formula; symmetry; functional; remark; energy of mixing ΔE_mix (reference states: Mg2NiO3 and Mg2CoO3, both in space group P-3m1) [meV per atom]
Mg4CoNiO6; C2/m; BEEF-vdW; doubtful: it includes the strain energy of another functional's geometry; 7.995